{"compound": "CuBeGaSe3", "space_group": "Cm", "method": "DFT (r2SCAN)", "remark": "signs depend on the cell's orientation", "piezoelectric strain coefficient (d11) [pC/N]": 0.5, "piezoelectric strain coefficient (d12) [pC/N]": -0.5, "piezoelectric strain coefficient (d13) [pC/N]": -0.4, "piezoelectric strain coefficient (d15) [pC/N]": 0.1, "piezoelectric strain coefficient (d24) [pC/N]": 3.4, "piezoelectric strain coefficient (d26) [pC/N]": -1.6}
{"compound": "Ba(BF4)F", "space_group": "Pmn21", "method": "DFT (r2SCAN)", "theoretical least direct gap [eV]": 8.76}
{"compound": "MgZnS2", "space_group": "Pmn21", "system": "at 300 kelvin", "method": "DFT (r2SCAN)", "lattice thermal conductivity (a) [W/(m K)]": 17, "lattice thermal conductivity (b) [W/(m K)]": 12, "lattice thermal conductivity (c) [W/(m K)]": 15}
{"compound": "KV(SO4)2", "space_group": "C2/m", "method": "r2SCAN+U", "mean on site force constant (K) [N/m]": 30, "mean on site force constant (V) [N/m]": 332, "mean on site force constant (S) [N/m]": 1217, "mean on site force constant (O) [N/m]": 369}